Simulation summary

formula	symmetry	system	method	remark	result	measured
GeSi7	R3m	-	DFT (LDA)	-	hole mass (harmonic mean over directions) 0.201 m_e	-
cubic VN	-	-	SCAN	-	density of states within about 0.2 eV of the Fermi level 0.802 states/eV per atom; mean Fermi velocity 4.383 10⁵ m/s	-
Li3ScF2Cl4	I4/mmm	-	DFT (r2SCAN)	-	energy of formation -2.58 eV/atom	-
NaYZr2O6	Amm2	P = 1.5 GPa	DFT-PBE	-	mean electron mass 0.49 m_e	-
D022 Mn3Ga	I4/mmm	+2% [100] uniaxial strain	DFT-PBE	-	net moment 0.42 μB/atom	unstrained Mn3Ga (D0_22, I4/mmm): saturation moment per atom 0.1 μB
V3CdN	Pm-3m	-	SevenNet-0 (machine-learned potential)	-	lowest optical phonon at the zone centre (negative if imaginary) 80.81 cm⁻¹	-
InGaS2	I222	at the lattice parameters of InGaSe2	DFT-PBEsol	-	computed band gap 0.27 eV	-
NbTiN2	P-6	-	SevenNet-l3i5 (machine-learned potential)	-	volume 11.3 Å³/atom	-
AuInCo4Se8	F-43m	-	MACE-MPA-0 (machine-learned potential)	without LO-TO splitting	top optical phonon 263 cm-1	-
AuCu2	I4/mmm	+1% [110] uniaxial strain	DFT-PBE	-	density of states within about 0.2 eV of the Fermi level 0.303 states/eV per atom; mean Fermi velocity 10.42 10⁵ m/s; energy relative to the unstrained cell 0.451 meV/atom; uniaxial stress, positive in tension 1.004 GPa	-
K2Ag4Co2O5	P21/c	-	DFT (r2SCAN)	-	largest spin moment on one atom 2.480 μB	-
W3Co3GeSi2	P-62m	-	SevenNet-0 (machine-learned potential)	without LO-TO splitting	top optical phonon 376 cm-1	-
Y2MnCoO6	P-6m2	+2% (11-20) biaxial strain	hybrid DFT (HSE06)	not the ground state	net moment 0.60 μB/atom	-
ScInN2	P4/mmm	-	PET-OMAD-S (machine-learned potential)	without LO-TO splitting	top optical phonon 521 cm-1	-
Fe3CoPt3Ni5	Pmmm	-	DFT (LDA)	-	density of states within about 0.4 eV of the Fermi level 0.959 states/eV per atom; spin polarisation near the Fermi level -48.23 %; largest spin moment on one atom 2.877 μB	-
SnGeSeTe	Amm2	biaxially strained by -2.25% in the (001) plane, cell otherwise fixed	DFT-PBE	-	energy relative to the unstrained cell 12.29 meV/atom; mean in-plane stress, positive in tension -3.241 GPa	-